[r2SCAN+rVV10] wurtzite CoO(0001) with 5.7 bridging OH per nm² (a model of cobalt's native oxide), carrying the product of Ru(tmm)(CO)3 → C7H5O3Ru* + H* (by C-H scission, and then H2O leaves to the gas, taking the surface's OH with it), reaction Ru(CO)3(C4H5)* + H2 → Ru(CO)2(C4H5)(H2)* + CO, 1.40 nm² cell (remark: the precursor's own reaction is doubtful): d(Ru–H) of the new bond in the product = 1.95 Å
[r2SCAN+rVV10] β-Si3N4(0001) with 6.0 OH and 6.0 NH per nm², carrying the product of Ru(chd)(CO)3 → Ru(chd)(CO)2* + CO, reaction Ru(chd)(CO)2* + H2 → Ru(chd)(CO)(H2)* + CO, 1.50 nm² supercell (remark: the reference surface relaxed to a lower form; the slab has a lower form): d(Ru–H) of the new bond in the product = 1.71 Å